Calculated properties

H-capped Si0.5Ge0.5(100)-(2×1) surface (one H per dimer atom) to which 0.8 O per nm² have been added, recoil ejection of SiHO from the surface, kick along the outward normal to the group SiHO as a whole with ligands that it shared with its neighbours, which has 1 Si-Si, 1 Si-Ge and 1 O-Si bonds to the surface and whose Si lies 1.38 Å below the highest atom, 1.22 nm² cell at 0 K, one trajectory after a recoil of 10.59 eV by r2SCAN molecular dynamics → peak restoring force F_max on SiHO 5.49 eV/Å, SiHO height relative to its initial position at maximum force 0.790 Å, angle of departure from the surface normal as the recoiling SiHO comes clear 45 °, surface-parallel component of the SiHO translational energy at escape 0.82 eV, ro-vibrational KE of SiHO upon detachment from the surface 0.29 eV, E_kin of the slab at the instant the ejected SiHO clears the surface 1.08 eV